formula, space group, system, method, remark, result
RbH₄VO₂F₄, "C2/c, no. 15", "neutral H vacancy (site 1 of 2), calculated in a cell of 24 atoms", HSE06 hybrid DFT, -, calculated E_gap (HOMO-LUMO) 2.510 eV; total spin magnetic moment of the cell 3 μB; max. atomic spin moment ms 1.873 μB
Rh₃Ni₄, -, "(001)-oriented slab, t_film ≈ 12 Å, surface ∥ parent {100}_cubic, outermost Rh → Ru", GGA-PBEsol, doubtful, density of states N(E) averaged over approximately EF ± 0.2 eV 1.673 states/eV per atom; max. atomic spin moment ms 0.672 μB
La₄Pd₄Zn₃Sn, "Pm, no. 6", -, r²SCAN+SOC, -, calculated VBM–CBM gap 0.0 eV
GdCuO2, R-3m, "(11-20) surface, 7.2 Å film", HSE06 hybrid DFT, -, total magnetic moment per atom 1.8 Bohr magnetons per atom
Al₂S₃ (dialuminum trisulfide), "R3̄, no. 148", "neutral Li at an interstitial site, 70-atom host supercell, Al-rich regime", GGA-PBEsol, -, ΔEf -0.5 eV
LaYP2, P4/mmm, "neutral La vacancy, 32-atom cell", HISS, -, density of states N(E) averaged over approximately EF ± 0.4 eV 0.242 states/eV per atom
ZnGa2S4, P-42m, -, HISS, -, calculated largest eigenvalue gap in the neighborhood of the Fermi level 3.791 eV; calculated E_gap (HOMO-LUMO) 3.791 eV
ordered InP₀.₇₅As₀.₂₅, -, "(112̄0)-oriented slab, film thickness ~10 Å, {110}-oriented with respect to the parent cubic axes", PBEsol+D3(BJ), -, electron affinity 4.1 eV